1. La4Zn2In [R-3m], (10-11) face, film thickness 8.9 Å: HSE06 theoretical band gap 0.00 eV
2. MgHgZn6S4Te4 [Pm]: r2SCAN0 (remark: doubtful: it includes the strain energy of another functional's geometry) formation energy referenced to the R3m phases of MgZn3S2Te2 and HgZn3S2Te2 -1.850 meV per atom